Formula  Space group  System  Method  Remark  Result
a-Al2O3 (7.2 F/nm²)  -  reacted XeF2 (split into Xe (with no bond to the surface) and 2 × F (on Al)), coverage 0.90 per nm²  r²SCAN on r²SCAN+rVV10 geometries  one small patch, and a learned potential made the glass; the surface is metastable, as it has a lower form; other products may be lower  ΔVL on adsorption with respect to the adsorbate-free substrate 0.36 eV
α-quartz SiO2  P3221  Pt_i, net spin 0 μB at charge 0 and 1 μB at charge -1  r2SCAN  one charge is never the lowest (negative U); from an extrapolated curve; such values missed their lab check  lattice relaxation energy in charge state -1, starting from the relaxed structure of charge state 0 2.12 eV
amorphous ternary oxide containing indium and zinc in a mole ratio of 1 to 5  -  Zn atom (bonded to 4 O; 1.91 Å from the defect) at an O vacancy (charge +2; the missing O was bonded to 4 Zn; nearest metals Zn at 1.9 Å, Zn at 2.0 Å, Zn at 2.1 Å, Zn at 2.5 Å and Zn at 2.9 Å)  r2SCAN  not checked against measurements; a learned potential made the glass; without the cell's charged background, about 0.2 eV higher per unit of positive charge; with the core hole its sign may differ  Zn 1s XPS binding energy shift (initial-state approximation) referenced to the mean of all Zn sites in the defect-free film 0.32 eV; initial-state ΔBE(Zn 1s) vs. the same atom without the defect 0.06 eV
AlN, layered hexagonal, buckling suppressed by constraint, cation-site dopants Mg (16.7%) and Ti (16.7%)  -  stress-free, one quasi-random Al32Mg8Ti8N48 cell  r²SCAN+rVV10  -  effective CN of Al 4.6; mean bond length of aluminum atoms 1.957 Å; effective CN of Mg 4.9; mean bond length of magnesium atoms 2.077 Å; effective CN of Ti 4.7; mean bond length of titanium atoms 1.980 Å
(O2)_i in low-density a-InGaZnO4 (ρ = 5.24 g cm⁻³)  -  mean over sites beside voids, Fermi level at the conduction band minimum, against O2 gas  DD-PBE0  a learned potential made the glass; not checked against measurements, and a related check on crystals missed; without dispersion  E_f (q = 0) 0.11 eV; E_f (q = -1) -0.70 eV; E_f (q = -2) -1.56 eV
a free-standing (110) film of 5 cation layers cut from polar orthorhombic (Pmn21) HfO2  -  indexed on a 3.4 × 5.1 × 3.8 Å cell, at -3% biaxial strain, bare  r²SCAN+rVV10  not checked against measurements  mid-film polar off-centering as a proportion of bulk, measured along the bulk off-centering direction 107 %; absolute in-plane polar displacement of the cations with respect to the anions at mid-film 0.240 Å; abs. OOP polar displacement, cations vs. anions, film center 0.000 Å
OH/H-terminated Si(100)-(2×1), one of each per dimer, with all OH groups on the same side of the dimer row  -  reaction O-H* + MoO2Cl2 → O-MoO2Cl* + HCl (first ligand exchange), 1.18 nm² cell  HSE06-D3(BJ)//r²SCAN+rVV10  r2SCAN+rVV10 missed its lab check on barriers  activation energy with respect to the adsorbed reactant 0.75 eV; ΔE_TS with reactants at infinite separation as reference -0.30 eV; reverse activation energy from the adsorbed products 0.16 eV; overall activation energy, largest rise from any state to a later one, with desorption included 0.75 eV
dissociative electron ionisation of isolated SeCl(NCO) (products: SeCl, NCO⁺, 2 e⁻)  -  -  ωB97M-V//ωB97X-D3(BJ)  not checked against measurements  thermochemical onset at 0 K 14.10 eV
rearranged form of bare C54-TiSi2(001), after adsorbing 0.6 Cl per nm²  -  reaction HCl(g) → Cl(surface) + 1/2 H2(g), 1.57 nm² cell  rev-vdW-DF2//r²SCAN+rVV10  not checked against measurements; a rebuilt layer, which a real surface needn't reach  avg. reaction energy, zero to current coverage -1.75 eV
the reaction Ni(PF3)4(g) + SiH3CH3(g) → NiSi(s) + 4 PF3(g) + H2(g) + CH4(g)  -  -  RPBE//rev-vdW-DF2  this method missed its lab check, putting depositions too far uphill  E_elec(products) − E_elec(reactants) 0.19 eV; ΔG_rxn (200 °C, each gas at 1 bar) -2.73 eV; ΔG_rxn (300 °C, each gas at 1 bar) -3.29 eV; ΔG_rxn (400 °C, each gas at 1 bar) -3.84 eV
amorphous ternary oxide containing gallium and zinc in a mole ratio of 5 to 1  -  O atom (bonded to 3 Ga; 2.73 Å from the defect) at interstitial H (charge +1; as a hydroxyl; nearest metals Ga at 2.3 Å, Ga at 2.4 Å, Ga at 2.5 Å, Ga at 2.5 Å and Ga at 3.1 Å)  r2SCAN  such values missed their lab check; a learned potential made the glass  C_Q(¹⁷O) 6.14 MHz; quadrupolar asymmetry 0.27
gas-phase electron–HfClBr3 collision process yielding the HfClBr2⁺ fragment ion, a neutral Br atom and 2 free electrons  -  -  B2GP-PLYP-D3(BJ)//ωB97X-D3(BJ)  not checked against measurements  thermochemical onset at 0 K 12.21 eV
Mo-site Al in free-standing 2H-MoTe2 single layer  -  -  HSE06  such values missed their lab check  (-/0) thermodynamic transition level above the valence band edge 0.87 eV; (-/0) thermodynamic transition level below the conduction band edge 0.70 eV; absolute (0/-1) transition level (vacuum level = 0) -4.35 eV; (2-/-) thermodynamic transition level above the valence band edge 1.40 eV; (2-/-) thermodynamic transition level below the conduction band edge 0.17 eV; absolute (-1/-2) transition level (vacuum level = 0) -3.81 eV
bare Mo(110)  -  reaction MoCl5 → MoCl4* + Cl* at a full inhibitor layer of tris(dimethylamino)(methyl)silane (bound by SiMe(NMe2)3 → SiC5H15N2* + C2H6N*; 1.3 per nm²), less one molecule per cell,, 1.54 nm² cell, gas at 10 Pa  transition-state theory on r²SCAN+rVV10  not checked against measurements; an upper limit; other bonds change too; with estimated vibrations  log₁₀ of the net reaction rate per surface site (s⁻¹) at 250 °C, side reactions ignored 4.1; log₁₀ of the net reaction rate per surface site (s⁻¹) at 400 °C, side reactions ignored 4.1; log₁₀ of the net reaction rate per surface site (s⁻¹) at 550 °C, side reactions ignored 4.0
a single Cu adatom on two layers of pseudomorphic Pt on Ir(111)  -  -  transition-state theory on PBEsol with r²SCAN+rVV10's prefactor  not checked against measurements; the added element's arrangement is assumed; only a scale, as the barrier is under 3 kT  adatom hop rate per path along the easy diffusion direction at 400 °C 1.5e+11 s⁻¹
gas-phase reaction AlEt2Cl + H2O → AlEtCl(OH) + C2H6  -  -  ωB97M(2)//PBE0-D3(BJ)  not checked against measurements  reaction enthalpy ΔH_r at T = 298 K -146.3 kJ/mol
wurtzite AlN  P63mc  B on Al's site next to a vacancy of Al, charge -2, spin 1/2, about C1 symmetry, nucleus: Al with 4 N at 1.87 to 1.92 Å, 4.29 Å from the atom with the most spin  DD-PBE0 on HSE06 geometries  -  ²⁷Al nuclear quadrupole coupling constant (NQCC) 2.45 MHz; site spin magnetisation (Voronoi-cell integration) 0.010 electrons
4H-SiC  P63mc  Ta on C's site, 4H polytype, quasi-cubic (k) C site, charge +1, Ta relaxed off the site, no free-carrier scattering, 1e20 defects/cm³, averaged over directions  PBEsol (partly with r²SCAN force constants) + T-matrix and Boltzmann transport  the same calculation in r2SCAN missed its lab check on dopants that give free carriers; from a small supercell, whose images affect the defect strongly  LTC at 300 K with the defect modelled solely by its mass difference ΔM 127 W/m·K
bare TiN(100)  -  tricarbonyl(1,3-cyclohexadiene)ruthenium adsorbed on a full inhibitor layer of acetylacetone (enol) (bound by Hacac → C5H7O2* + ½ H2; 3.4 per nm²), 1.78 nm² cell  r²SCAN+rVV10  its electronic state is in doubt  closest-contact distance r_min from adsorbate H to inhibitor H 2.09 Å; vertical distance of the precursor's Ru above the undisturbed layer's highest heavy atom 3.4 Å; total Bader charge of the adsorbed molecule -0.02 e
clean Cu(111)  -  reaction Hf(NMe2)4 → Hf(NMe2)3* + NMe2* (Hf(NMe2)4 = tetrakis(dimethylamido)hafnium) at a full inhibitor layer of diethyl sulfide (bound by Et2S → C4H9S* + ½ H2; 2.7 per nm²), less one molecule per cell,, 1.48 nm² cell  r²SCAN+rVV10  an unconfirmed saddle; the inhibitors move aside, over an unknown barrier  Bader partial charge on the reacting Hf atom in the transition-state structure 2.27 e; Bader partial charge on the reacting N atom in the transition-state structure -1.14 e
the transition state of the gas-phase ligand exchange NbF5 + BCl3 → NbClF4 + BCl2F  -  singlet path  ωB97X-D3(BJ)  -  absolute frequency of the imaginary mode 225 cm^-1; Hirshfeld charge of the first reactant fragment -0.04 e
Si2Cl6 on clean MgO(100)  -  coverage 0.71 per nm², intact  r²SCAN+rVV10  a bond of the surface opens  d_min(Cl_ads-Mg_surf) 2.55 Å; d_min(Si_ads-O_surf) 1.65 Å; maximum change in Si–Cl bond length upon adsorption 0.234 Å; largest Δr(Si–Si) upon adsorption 0.073 Å
orthorhombic Ga8 Rh3 Y3  Immm  r2SCAN structure, axes a < b < c  LAK  -  ρ₀λ product along a (constant mean free path approximation) 18.2 ×10⁻¹⁶ Ω m²; ρλ along the b axis at constant λ 17.1 ×10⁻¹⁶ Ω m²; resistivity–mean free path product for transport along c, constant-λ approximation 30.5 ×10⁻¹⁶ Ω m²; resistivity × mean free path (constant MFP, based on direction-averaged conductivity) 20.5 ×10⁻¹⁶ Ω m²
monoclinic Al1 Cu1  C2/m  V_Cu, the 4i Cu site whose nearest neighbor is Al at 2.49 Å, cell with β = 125°  r2SCAN  -  point-defect relaxation volume from a 240-site supercell calculation -4.2 Å³; distance from the vacancy to the nearest Al atom 2.38 Å